{"compound": "tetragonal CdO (cadmium oxide)", "space_group": "P4_2/mnm, #136", "method": "DFT (PBE)", "bulk modulus B [GPa]": 82, "observed": "CdO (halite, Fm-3m): bulk modulus = 148 GPa (static compression)"}
{"compound": "trigonal In3Ga2AlP6 (indium gallium aluminum phosphide)", "space_group": "P3m1, #156", "method": "PET-OMat-S+D3(BJ) (machine-learned potential)", "bulk modulus B [GPa]": 72}
{"compound": "orthorhombic GeS", "space_group": "Pnma, #62", "method": "rVV10", "bulk modulus B [GPa]": 30, "observed": "bulk modulus = 40.7 GPa (alpha-SnS type)"}
{"compound": "B2 MgLu", "space_group": "Pm-3m, #221", "method": "DFT (PBEsol)", "bulk modulus B [GPa]": 47}
{"compound": "rhombohedral Mg2Mn3AlSe8 (magnesium manganese aluminum selenide)", "space_group": "R-3m, #166", "method": "MACE-MPA-0 (machine-learned potential)", "bulk modulus B [GPa]": 59}
{"compound": "GaAl3As3P", "space_group": "R3m", "method": "DFT (PBEsol)", "bulk modulus B [GPa]": 75}
{"compound": "tetragonal Cu2RhCoAl4 intermetallic", "space_group": "P4/mmm, #123", "method": "SevenNet-l3i5 (machine-learned potential)", "bulk modulus B [GPa]": 154}
{"compound": "trigonal Cd2Zn2S3Se", "space_group": "P3m1, #156", "method": "DFT (PBE)", "bulk modulus B [GPa]": 56}
{"compound": "monoclinic Ge2SSeTe2", "space_group": "C2/m, #12", "method": "SevenNet-0 (machine-learned potential)", "remark": "doubtful: it relaxed to a cell whose proportions differ from the given one's by over 8%", "bulk modulus B [GPa]": 30}
{"compound": "cubic SnS (tin sulfide)", "space_group": "Fm-3m, #225", "system": "on the lattice of PbS", "method": "DFT (PBE)", "bulk modulus B [GPa]": 38, "observed": "unstrained SnS (alpha): bulk modulus = 36.6 GPa"}
{"compound": "LiLaCdAs2", "space_group": "Pmmm", "method": "DFT (PBEsol)", "bulk modulus B [GPa]": 65}
{"compound": "Y2GeSiO7", "space_group": "Cm", "method": "DFT (PBE)", "bulk modulus B [GPa]": 128}
{"compound": "cubic PbSrHf2O6 (lead strontium hafnium oxide)", "space_group": "Fm-3m, #225", "method": "MACE-MPA-0 (machine-learned potential)", "bulk modulus B [GPa]": 171}
{"compound": "trigonal Ga2Al4NAs5", "space_group": "P3m1, #156", "method": "GFN1-xTB (tight binding)", "remark": "doubtful: the cell is unstable against strain in DFT", "bulk modulus B [GPa]": 67}
{"compound": "rhombohedral Mg4MnO5 (magnesium manganese oxide)", "space_group": "R-3m, #166", "method": "MACE-MPA-0 (machine-learned potential)", "bulk modulus B [GPa]": 147}
{"compound": "GaAlSb2", "space_group": "P3m1", "method": "DFT (PBEsol)", "bulk modulus B [GPa]": 53}
{"compound": "Ba2O3", "space_group": "I41md", "method": "PBE+D3", "bulk modulus B [GPa]": 57}
{"compound": "RhCo", "space_group": "P-6m2", "method": "PET-OMat-S (machine-learned potential)", "bulk modulus B [GPa]": 141}
{"compound": "monoclinic Ga4P3As", "space_group": "Cm, #8", "method": "r2SCAN+D3(BJ)", "bulk modulus B [GPa]": 87}
{"compound": "orthorhombic In5NP3As", "space_group": "Imm2, #44", "method": "GFN1-xTB (tight binding)", "bulk modulus B [GPa]": 64}
{"compound": "TiHfCSi", "space_group": "R3m", "method": "SevenNet-l3i5 (machine-learned potential)", "bulk modulus B [GPa]": 169}
{"compound": "cubic SrSn3 intermetallic", "space_group": "Pm-3m, #221", "method": "MACE-MPA-0 (machine-learned potential)", "bulk modulus B [GPa]": 35}
{"compound": "orthorhombic BiGa2N3 (bismuth gallium nitride)", "space_group": "Imm2, #44", "method": "MACE-MPA-0+D3(BJ) (machine-learned potential)", "remark": "doubtful: the cell is unstable against strain in DFT", "bulk modulus B [GPa]": 133}
{"compound": "CuPt-ordered In2PAs", "method": "DFT (PBEsol)", "bulk modulus B [GPa]": 59}